Computed values

formula & system & theory & remark & result \\
\hline
WF6 adsorbed on α-cristobalite SiO2(101) with 4.9 NH2 per nm² & coverage 0.61 per nm², intact & r2SCAN+rVV10 & the surface is metastable, as it has a lower form & shortest interfacial W-N bond, adsorbate W to substrate N 2.25 angstrom; largest Δd(W-F) on adsorption 0.049 angstrom \\
W(NtBu)2(NMe2)2 adsorbed on bare GaN(10-10) & undissociated, 0.55 molecules/nm² & r2SCAN+rVV10 & - & shortest interfacial W-N bond, adsorbate W to substrate N 2.15 angstrom; shortest interfacial N-Ga bond, adsorbate N to substrate Ga 1.97 angstrom; largest Δd(W-N) on adsorption 0.293 angstrom; largest Δd(C-N) on adsorption 0.035 angstrom; largest Δd(C-H) on adsorption -0.010 angstrom \\